Within r²SCAN, Sb diffusion via vacancies in hexagonal titanium silicon carbide (Ti3SiC2) (P6_3/mmc) (occupying the Si lattice site, associated with a missing Si atom) is found to have a q_Bader(Sb) at the transition state of -1.12 e, a m_Sb at the TS of 0.03 μB, a relaxation volume ΔV_rel at the transition state of 9.6 Å3, a shortest Sb–Ti separation in the transition-state geometry of 2.57 Å, a shortest Sb–Si separation in the transition-state geometry of 2.62 Å and a shortest Sb–C separation in the transition-state geometry of 3.24 Å.

a single W adatom on Cu(111) with Mn in a quarter of its top layer was studied in r2SCAN+rVV10 (remark: this method missed its lab check on metal adatoms; functionals disagree on its spin; the added element's arrangement is assumed), where its E_ad, free-atom reference (negative for exothermic adsorption) equals -3.789 eV.

A Fe substitutional on N in hexagonal tantalum nitride (TaN) (P-6m2) (chemical potentials bounded by the elemental phases or spontaneous vacancy formation, competing compounds not considered) was studied in RPBE on r2SCAN geometries (remark: not checked against measurements; may not be converged with the cell's size), where its defect formation energy of dissolved Fe, Ta-rich chemical potentials, bulk Fe reference equals 6.36 eV and its defect formation energy of dissolved Fe, N-rich chemical potentials, bulk Fe reference equals 8.25 eV.

Within r2SCAN with a full core hole, the mean spectrum of 8 random O atoms in amorphous indium zinc oxide with an atomic In:Zn ratio of 1:1 (melt-quench model no. 6, without defects, 1 eV smearing, energy calibration from the experimental ZnO peak position) (remark: not checked against measurements; a learned potential made the glass) is found to have a σ_peak of the O K-edge absorption (single peak) of 1.04 Mb.

the surface reaction of adsorbed Si3H8 with adsorbed Cl, giving adsorbed SiH3SiH2SiH2 and HCl, on the mixed Ni/Si-terminated (010) face of NiSi with axes ordered b < a < c was studied in harmonic transition-state theory on r2SCAN+rVV10//rev-vdW-DF2 (remark: the same calculation in rev-vdW-DF2 missed its lab check on barriers; an adsorbate has partly split), where its lg(k_rev/s⁻¹) at 300 °C, site-normalised, unit coverages equals 6.2.

the O-centered Al₂O dangling bond near the monolayer MoS2–amorphous Al2O3 interface after H addition (a-Al2O3 side of interface 1, d = 1.2 Å) was studied in r2SCAN+rVV10 (remark: one site in one model; includes a wider rearrangement of the stack; a lower structure may be missing; not checked against measurements), where its binding energy (positive if bound) relative to interstitial H 6.5 Å into the amorphous Al2O3 (Fermi level at the VBM of monolayer MoS2) equals 1.44 eV.

Within HISS, chlorine incorporated in place of oxygen in an amorphous Ga-Zn-O network (Ga-to-Zn ratio of 1 to 5) (O site, host d(O–Zn) = 1.82, 2.05, 2.12, 2.18 Å, E_F = E_CBM, μ = ½E(Cl2) and ½E(O2)) (remark: a learned potential made the glass; not checked against measurements; one site in one model; includes a lasting rearrangement of the glass) is found to have a defect formation energy E^f[X^q] for q = +1 of 0.73 eV.

Ru_3 cluster on 1L-MoTe2 (not reacted with the substrate) was studied in GGA-PBEsol (remark: the same calculation in r2SCAN+rVV10 missed its lab check; rests on an intact structure that is metastable against reacting with the surface; the flat form isn't level), where its ΔE(upright or heaped − flat-lying) equals -0.06 eV.